WC run on tetragonal Ba2MgF6(100) slab (I4/mmm), 4.0 Å thick film (remark: doubtful: it includes the strain energy of another functional's geometry) finished: surface energy = 0.43 J/m2
PBEsol run on orthorhombic Ba2Pt3(110) slab (Cmce), 7.3 Å thick film finished: surface energy = 1.04 J/m2
HSE06 run on Ru3Pt2Ag (Cm), (010) surface, 5.4 Å film (remark: doubtful: it includes the strain energy of another functional's geometry) finished: surface energy = 2.11 J/m2
HSE06 run on orthorhombic Cd2SnO4(010) slab, 9.9 Å thick film finished: surface energy = 0.86 J/m2
SevenNet-0 (machine-learned potential) run on orthorhombic TlO4Cl (Pnma), (001) surface, 11.2 Å film finished: surface energy = 0.05 J/m2
r2SCAN+rVV10 run on trigonal LaPtSbO6(11-20) slab (P312), 5.3 Å thick film (remark: doubtful: it includes the strain energy of another functional's geometry) finished: surface energy = 1.61 J/m2
optB88-vdW run on Mg3Y2Au4 (P-3m1), (11-20) surface, 9.5 Å film (remark: doubtful: it includes the strain energy of another functional's geometry) finished: surface energy = 1.23 J/m2
r2SCAN run on hexagonal Ti4NiGaN2(11-20) slab (P-6m2), 4.4 Å thick film finished: surface energy = 2.24 J/m2
MEAM (force field) run on rhombohedral MoPd3(11-20) slab (R-3m), 8.2 Å thick film finished: surface energy = 1.96 J/m2
PET-MAD-S 1.6+D3(BJ) (machine-learned potential) run on monoclinic Cu2HfSSe2(001) slab (C2/m), 13.3 Å thick film finished: surface energy = 0.63 J/m2
PBEsol run on Mg3Sc4Cu (P4/mmm), (110) surface, 9.2 Å film finished: surface energy = 1.21 J/m2
PET-OMAD-S (machine-learned potential) run on trigonal CaLa2Te3(10-10) slab (P-3m1), 7.8 Å thick film finished: surface energy = 0.82 J/m2
PBEsol run on tetragonal Ta5Ru(110) slab (P4/mmm), 9.1 Å thick film finished: surface energy = 2.81 J/m2
CHGNet 0.3.0 (machine-learned potential) run on MgSc2MnO6 (R-3), (11-20) surface, 7.9 Å film finished: surface energy = 0.97 J/m2
HSEsol run on tetragonal AgAlSe2(101) slab (P42/m), 12.9 Å thick film (remark: doubtful: it includes the strain energy of another functional's geometry) finished: surface energy = 0.35 J/m2
SevenNet-0 (machine-learned potential) run on half-Heusler TmPtSb(110) slab, 4.6 Å thick film finished: surface energy = 0.93 J/m2
PBEsol run on CoPt2Cu4 (Immm), (100) surface, 5.3 Å film finished: surface energy = 2.10 J/m2
HSEsol run on Sc2Ag2SnS6 (C2/m), (010) surface, 11.2 Å film (remark: doubtful: it includes the strain energy of another functional's geometry) finished: surface energy = 0.82 J/m2
MACE-MPA-0 (machine-learned potential) run on tetragonal Mg4Pd5Cu(110) slab (P4/mmm), 8.9 Å thick film finished: surface energy = 1.09 J/m2
r2SCAN run on orthorhombic HgZn4S3Se2(100) slab (Imm2), 7.9 Å thick film finished: surface energy = 0.41 J/m2
N12 run on LaMn2SiN (Cmcm), (100) surface, 7.6 Å film (remark: not the ground state; doubtful: it includes the strain energy of another functional's geometry) finished: surface energy = 2.05 J/m2
LDA run on orthorhombic KCNS(010) slab (Pbcm), 13.1 Å thick film (remark: doubtful: it includes the strain energy of another functional's geometry) finished: surface energy = 0.26 J/m2
r2SCAN+rVV10 run on Cs2AgFeCl6 (Fm-3m), (110) surface, 14.3 Å film (remark: not the ground state; doubtful: it includes the strain energy of another functional's geometry) finished: surface energy = 0.33 J/m2
vdW-DF3-opt1 run on rhombohedral SrCa8Bi6(0001) slab (R-3), 14.5 Å thick film (remark: doubtful: it includes the strain energy of another functional's geometry) finished: surface energy = 0.50 J/m2